| compound | case | method | remark | result |
|---|---|---|---|---|
| polar o-ZrO2 with 6.25% of the cations replaced by Nd and 1.56% of the O sites left vacant as compensation | (111)-oriented film at 0% epitaxial strain, biaxial, one Zr30Nd2O63 special quasirandom structure, uniform switching in which polar layers become spacers and vice versa | r²SCAN+rVV10 | not checked against measurements | energy barrier for polarization reversal 34.2 meV per formula unit; energy difference between the reversed and initial states at fixed dopant positions 22.2 meV per formula unit; Ps along c (ΔP/2) 46.4 μC/cm2; out-of-plane component of the spontaneous polarization (Ps) 27.0 μC/cm2 |
| orthorhombic Pca2_1 ZrO2 with La and Sc on 3.12% and 3.12% of the cation sites and compensating V_O on 1.56% of the O sites | unstressed, a single quasi-random Zr30LaScO63 supercell, uniform P reversal in which polar and spacer layers trade places | DFT-PBEsol | not checked against measurements | energy barrier for polarization reversal 37.6 meV per formula unit; energy difference between the reversed and initial states at fixed dopant positions 16.6 meV per formula unit; Ps along c (ΔP/2) 48.6 μC/cm2 |
| wurtzite AlN alloyed with Li and Ta at 4.17% and 4.17% of the cation sites, respectively | zero stress, one Al44Li2Ta2N48 SQS supercell, best unconstrained minimum-energy path found for switching 48 f.u. | DFT-PBEsol | not checked against measurements | energy barrier for polarization reversal 75.2 meV per formula unit |
| wurtzite-type Al0.67Sc0.33N containing 8.33 at.% substitutional arsenic on an anion basis | σ = 0, Al32Sc16N44As4 SQS (one configuration), homogeneous P reversal, wurtzite → h-BN-like → inverted wurtzite | DFT (LDA) | not checked against measurements | energy barrier for polarization reversal 157.6 meV per formula unit; energy difference between the reversed and initial states at fixed dopant positions 6.3 meV per formula unit; Ps along c (ΔP/2) 106.0 μC/cm2 |
| wurtzite AlN alloyed with Mg and V at 8.33% and 4.17% of the cation sites, respectively | σ = 0, Al42Mg4V2N48 SQS (one configuration), homogeneous P reversal, wurtzite → h-BN-like → inverted wurtzite | DFT (LDA) | not checked against measurements | energy barrier for polarization reversal 145.0 meV per formula unit; energy difference between the reversed and initial states at fixed dopant positions 4.3 meV per formula unit; Ps along c (ΔP/2) 132.5 μC/cm2 |
| wurtzite AlN with Y on 33.3% of the cation sites | (0001) film at +2% biaxial strain, one quasi-random Al32Y16N48 cell, uniform polarization reversal through the layered hexagonal structure | r²SCAN+rVV10 | not checked against measurements | energy barrier for polarization reversal 235.3 meV per formula unit; energy difference between the reversed and initial states at fixed dopant positions 0.7 meV per formula unit |
| wurtzite GaN alloyed with Li and Hf at 12.5% and 25% of the cation sites, respectively | zero stress, one Ga30Hf12Li6N48 SQS supercell, best unconstrained minimum-energy path found for switching 48 f.u. | HSE06 on r²SCAN+rVV10 geometries | not checked against measurements | energy barrier for polarization reversal 62.0 meV per formula unit |
| Zn,W-codoped polar orthorhombic ZrO2 (Pca2₁) with 6.25% Zn and 6.25% W on the cation sites | unstressed, a single quasi-random Zr28Zn2W2O64 supercell, uniform P reversal in which polar and spacer layers trade places | r²SCAN+rVV10 | not checked against measurements; the band's highest image may be no saddle; another path to the same state is lower | energy barrier for polarization reversal 73.8 meV per formula unit |
| polar o-HfO2 with 6.25% of the cations replaced by Sn | uniform switching through the tetragonal structure, (111) film, ε_biax = 0%, one quasirandom Hf30Sn2O64 cell | DFT (LDA) | not checked against measurements | energy barrier for polarization reversal 76.8 meV per formula unit; energy difference between the reversed and initial states at fixed dopant positions 0.6 meV per formula unit; Ps along c (ΔP/2) 55.6 μC/cm2 |
| orthorhombic Pca2_1 ZrO2 with Al and Si on 6.25% and 3.12% of the cation sites and compensating V_O on 1.56% of the O sites | stress-free, single Zr29Al2SiO63 special quasirandom structure, collective polarization reversal through the Pbcm intermediate with oxygen crossing the cation planes | HSE06 on r²SCAN+rVV10 geometries | not checked against measurements; the polar phase is strongly distorted | energy barrier for polarization reversal 167.3 meV per formula unit |
| polar orthorhombic (Pca21) HfO2 with Ba on 6.25% of the cation sites and Mo on 6.25% of the cation sites | stress-free, one quasi-random Hf28Ba2Mo2O64 cell, uniform polarization reversal through the tetragonal structure | DFT-PBEsol | not checked against measurements; the tetragonal structure is distorted | energy barrier for polarization reversal 15.9 meV per formula unit; energy difference between the reversed and initial states at fixed dopant positions -14.6 meV per formula unit; Ps along c (ΔP/2) 48.7 μC/cm2 |
| polar o-Hf0.5Zr0.5O2 with 3.12% of the cations replaced by Zn and 1.56% of the O sites left vacant as compensation | (111)-oriented film at -2% epitaxial strain, biaxial, one Zr16Hf15ZnO63 special quasirandom structure, uniform switching in which polar layers become spacers and vice versa | DFT-r2SCAN | not checked against measurements | energy barrier for polarization reversal 42.1 meV per formula unit; energy difference between the reversed and initial states at fixed dopant positions 24.9 meV per formula unit; Ps along c (ΔP/2) 51.4 μC/cm2 |
| wurtzite GaN with Be on 25% of the cation sites and Ge on 25% of the cation sites | stress-free, one quasi-random Ga24Be12Ge12N48 cell, lowest unconstrained path found for polarization reversal in 48 formula units | DFT-r2SCAN | not checked against measurements | energy barrier for polarization reversal 96.5 meV per formula unit |
| Y,Mo-codoped polar orthorhombic ZrO2 (Pca2₁) with 6.25% Y and 3.12% Mo on the cation sites | stress-free, single Zr29Y2MoO64 special quasirandom structure, collective polarization reversal through the Pbcm intermediate with oxygen crossing the cation planes | HSE06 on r²SCAN+rVV10 geometries | not checked against measurements | energy barrier for polarization reversal 159.7 meV per formula unit |
| wurtzite AlN alloyed with Mg and Si at 8.33% and 8.33% of the cation sites, respectively | (0001)-oriented film at 0% epitaxial strain, biaxial, one Al40Mg4Si4N48 special quasirandom structure, uniform switching through the hexagonal layered (h-BN-type) phase | DFT (LDA) | not checked against measurements | energy barrier for polarization reversal 387.6 meV per formula unit; energy difference between the reversed and initial states at fixed dopant positions 2.0 meV per formula unit; Ps along c (ΔP/2) 136.2 μC/cm2 |
| wurtzite-type Al0.75Sc0.25N containing 2.08 at.% substitutional arsenic on an anion basis | σ = 0, Al36Sc12N47As SQS (one configuration), homogeneous P reversal, wurtzite → h-BN-like → inverted wurtzite | r²SCAN+rVV10 | not checked against measurements | energy barrier for polarization reversal 164.0 meV per formula unit; energy difference between the reversed and initial states at fixed dopant positions 16.4 meV per formula unit; Ps along c (ΔP/2) 113.1 μC/cm2 |
| polar o-HfO2 with 12.5% of the cations replaced by Al and 3.12% of the O sites left vacant as compensation | (111)-oriented film at 0% epitaxial strain, biaxial, one Hf28Al4O62 special quasirandom structure, uniform switching in which polar layers become spacers and vice versa | r²SCAN+rVV10 | not checked against measurements; a more distorted form of the stress-free polar phase is lower; another path to the same state is lower | energy barrier for polarization reversal 28.5 meV per formula unit |
| non-centrosymmetric orthorhombic Pca21 ZrO2 with Se on 1.56% of the anion positions | Zr32O63Se cell relaxed to zero stress, P reversal in 32 f.u., lowest-energy path obtained with no constraints imposed | HSE06 on r²SCAN+rVV10 geometries | not checked against measurements | energy barrier for polarization reversal 42.2 meV per formula unit |
| polar orthorhombic (Pca21) ZrO2 | (101) film at 0% biaxial strain, lowest unconstrained path found for polarization reversal in 32 formula units | r²SCAN+rVV10 | not checked against measurements; its saddle is one of uniform reversal | energy barrier for polarization reversal 43.5 meV per formula unit |
| polar o-ZrO2 with 6.25% of the cations replaced by Ga and 1.56% of the O sites left vacant as compensation | (001) layer under equibiaxial strain of -1%, one Zr30Ga2O63 special quasi-random cell, domain-wall-free switching through Pbcm with oxygen displaced across the cation layers | DFT-PBEsol | not checked against measurements | energy barrier for polarization reversal 121.9 meV per formula unit; energy difference between the reversed and initial states at fixed dopant positions 9.6 meV per formula unit; Ps along c (ΔP/2) 70.1 μC/cm2 |
| wurtzite GaN alloyed with Be and Sn at 12.5% and 12.5% of the cation sites, respectively | σ = 0, Ga36Be6Sn6N48 SQS (one configuration), homogeneous P reversal, wurtzite → h-BN-like → inverted wurtzite | DFT (LDA) | not checked against measurements | energy barrier for polarization reversal 412.2 meV per formula unit; energy difference between the reversed and initial states at fixed dopant positions 0.0 meV per formula unit; Ps along c (ΔP/2) 135.9 μC/cm2 |
| Pca2₁ HfO2 with 12.5% Y on cation sites and compensating vacancies on 3.12% of O sites, dopants filling adjacent cation planes perpendicular to the b axis in turn | Hf28Y4O62 cell at zero stress, coherent polarization reversal along the Pbcm pathway, O ions moving across the cation planes | DFT (LDA) | not checked against measurements | energy barrier for polarization reversal 165.4 meV per formula unit; energy difference between the reversed and initial states at fixed dopant positions 18.6 meV per formula unit; Ps along c (ΔP/2) 69.6 μC/cm2 |
| polar orthorhombic (Pca21) ZrO2 with Zn on 3.12% of the cation sites and compensating vacancies on 1.56% of the O sites | (111) film at -2% biaxial strain, one quasi-random Zr31ZnO63 cell, lowest unconstrained path found for polarization reversal in 32 formula units | r²SCAN+rVV10 | not checked against measurements | energy barrier for polarization reversal 19.9 meV per formula unit |
| polar o-HfO2 with 12.5% of the cations replaced by Tm and 3.12% of the O sites left vacant as compensation | zero stress, one Hf28Tm4O62 SQS supercell, best unconstrained minimum-energy path found for switching 32 f.u. | DFT-PBEsol | not checked against measurements | energy barrier for polarization reversal 32.4 meV per formula unit |